DFT results

Formula; System; Theory; Remark; ¹⁷O QCC (C_Q) [MHz]
a-InGaZnO4 obtained at a quenching rate of 270 K ps⁻¹; "O atom (bonded to 1 In and 3 Zn; 3.09 Å from the defect) at an O vacancy holding two H (charge 0; as two H on metals; the missing O was bonded to 3 Zn; nearest metals Zn at 1.6 Å, Zn at 2.1 Å, Zn at 2.3 Å, Zn at 3.1 Å and In at 3.7 Å)"; HSE06 on r2SCAN geometries; "such values missed their lab check; a learned potential made the glass"; -1.33